{"formula": "TmGa2Te3", "sg": "Immm", "xc": "r²SCAN", "remark": "4f levels left out", "computed band gap [eV]": 0.0}
{"formula": "Mo2VCa2Rb2CsO12", "sg": "C2/c, No. 15", "xc": "r²SCAN", "computed band gap [eV]": 3.8}